DFT results

| Formula | Case | Theory | Remark | Desorption energy of the gas-phase product [eV] |
|---|---|---|---|---|
| single-silanol-terminated (101) surface of α-cristobalite SiO2 with a hydroxyl density of 4.9 nm⁻² | etch step (*O)2SiF2 + HCl(g) + NH3(g) → (*O)SiClF2 + *OH + NH3(g) (HCl breaking the Si-O back bond, with NH3 as the proton's relay; once the site has reacted with 1 HF), A_cell = 1.63 nm² | rev-vdW-DF2//r2SCAN+rVV10 | not checked against measurements; a better way to the gas may need less | 0.74 |